{"compound": "HfTe2", "space_group": "Fd-3m", "system": "(100) surface", "method": "r²SCAN+rVV10", "surface formation energy [J/m2]": 0.55}
{"compound": "Ag2(BF4)F2", "space_group": "Pmc21", "method": "r2SCAN meta-GGA", "shear modulus μ [GPa]": 9, "Young's modulus [GPa]": 24}
{"compound": "PrNiGe2", "space_group": "Cmcm", "system": "(110) surface, no spin", "method": "r2SCAN meta-GGA", "WF [eV]": 3.09}
{"compound": "Zr3TeO8", "space_group": "P21/c", "method": "G0W0 with spin-orbit coupling", "calculated band-gap energy [eV]": 4.45}
{"compound": "ZrOsIrAl", "space_group": "F-43m", "system": "(110)-oriented surface", "method": "r2SCAN meta-GGA", "WF [eV]": 4.38}
{"compound": "Zn12Sn5Si7N24", "space_group": "P1", "method": "HSE06 hybrid DFT", "calculated E_gap with SO coupling [eV]": 3.16}
{"compound": "CaAgN", "space_group": "I4/mmm", "method": "r²SCANh", "V/N [Å3/atom]": 18.4}
{"compound": "Pt5Ga3", "space_group": "Cmmm", "system": "(310)-oriented surface", "method": "r2SCAN meta-GGA", "WF [eV]": 4.65}
{"compound": "Na3AgO", "space_group": "Pm-3m", "method": "HSE06 hybrid DFT", "formation energy from the elements [eV per atom]": -0.62}
{"compound": "CaF2-type PtGa2", "method": "r2SCAN meta-GGA", "net spin moment [μB/atom]": 0.00}
{"compound": "CuScO3", "space_group": "Pnma", "system": "(111) surface", "method": "r2SCAN meta-GGA", "remark": "may be polar", "surface formation energy [J/m2]": 1.50}
{"compound": "Sb2O5 (antimony(V) oxide)", "space_group": "C2/m", "experiment": "Sb2O5 (phase not stated): band gap = 3.0 eV (anodic passive film on the metal)", "method": "HSE06 hybrid DFT", "calculated band-gap energy [eV]": 2.26}